Simulation summary

We ran HSE06 hybrid DFT on InGa2AlAs4 (space group Pmm2) ((001) plane strained biaxially by -1.6%) and found that its calculated lowest direct bandgap is 1.324 eV, its energy difference ΔE with respect to the unstrained lattice is 4.425 meV per atom and its ⟨σ_∥⟩ (tension positive) is -1.862 GPa.
We ran DFT-LDA on AlBN2 (space group R3m) and found that its calculated lowest direct bandgap is 3.792 eV.